{"formula": "cation-codoped polar orthorhombic Hf0.5Zr0.5O2 containing Ba (6.25% of cation sites) and W (6.25% of cation sites)", "case": "unstressed, disorder represented by a single Hf14Zr14Ba2W2O64 quasirandom cell", "xc": "GGA-PBEsol", "remark": "not checked against measurements; uncertain, as one strain is very soft", "Hill bulk modulus [GPa]": 176, "Hill shear modulus [GPa]": 86}
{"formula": "polar orthorhombic (Pca21) ZrO2 with V on 3.12% of the cation sites and N on 1.56% of the anion sites", "case": "unstressed, disorder represented by a single Zr31VO63N quasirandom cell", "xc": "r²SCAN", "remark": "not checked against measurements", "Hill bulk modulus [GPa]": 193, "Hill shear modulus [GPa]": 100}
{"formula": "polar orthorhombic (Pca21) ZrO2 with Ba on 6.25% of the cation sites and Nb on 12.5% of the cation sites", "case": "stress-free, one quasi-random Zr26Nb4Ba2O64 cell", "xc": "GGA-PBEsol", "remark": "not checked against measurements", "Hill bulk modulus [GPa]": 168, "Hill shear modulus [GPa]": 87}
{"formula": "polar orthorhombic (Pca21) ZrO2 with Y on 6.25% of the cation sites and Cl on 3.12% of the anion sites", "case": "unstressed, disorder represented by a single Zr30Y2O62Cl2 quasirandom cell", "xc": "r2SCAN+rVV10", "remark": "not checked against measurements", "Hill bulk modulus [GPa]": 192, "Hill shear modulus [GPa]": 100}
{"formula": "polar Pca2₁ phase of Hf0.5Zr0.5O2 doped with C on 1.56% of anion sites and compensated by vacancies on 1.56% of O sites", "case": "unstressed, disorder represented by a single Hf16Zr16CO62 quasirandom cell", "xc": "r2SCAN+rVV10", "remark": "not checked against measurements", "Hill bulk modulus [GPa]": 223, "Hill shear modulus [GPa]": 107}
{"formula": "cation-codoped polar orthorhombic Hf0.5Zr0.5O2 containing Mg (6.25% of cation sites) and Ta (12.5% of cation sites)", "case": "unstressed, disorder represented by a single Hf13Zr13Ta4Mg2O64 quasirandom cell", "xc": "r2SCAN+rVV10", "remark": "not checked against measurements", "Hill bulk modulus [GPa]": 204, "Hill shear modulus [GPa]": 109}
{"formula": "cation-codoped polar orthorhombic Hf0.5Zr0.5O2 containing Ca (3.12% of cation sites) and W (3.12% of cation sites)", "case": "unstressed, disorder represented by a single Hf15Zr15CaWO64 quasirandom cell", "xc": "r2SCAN+rVV10", "remark": "not checked against measurements", "Hill bulk modulus [GPa]": 206, "Hill shear modulus [GPa]": 110}
{"formula": "lanthanum and chlorine co-doped monoclinic Hf0.5Zr0.5O2 (P21/c) with cation-site and anion-site dopant fractions of 6.25% and 3.12% respectively", "case": "unstressed, disorder represented by a single Hf15Zr15La2O62Cl2 quasirandom cell", "xc": "r2SCAN+rVV10", "remark": "not checked against measurements", "Hill bulk modulus [GPa]": 168, "Hill shear modulus [GPa]": 91}